Computed values

RPBE+D3 gives a sheet of Sb3GaSe4Te2 (+3% biaxial strain in its plane) (remark: doubtful) a valence band maximum below the vacuum level of 4.70 eV.